Computed values

[PET-OMat-S (machine-learned potential)] ordered In0.4Ga0.6P [#119]: ΔH_f = -0.3 eV per atom